First-principles data

Within DFT-HSE06, the Ga_Si–Ga_Si pair in elemental silicon (charge -1, spin 1/2, about D3d symmetry, nucleus: Si with 4 Si at 2.35 to 2.36 Å, 5.87 Å from the atom with the most spin, mean of 6 alike) is found to have an atomic spin population (Voronoi partitioning) of 0.012 electrons, an atomic s spin population ρs (PAW sphere) of 0.001 electrons and a p contribution to the site's PAW-sphere spin magnetisation of 0.005 electrons.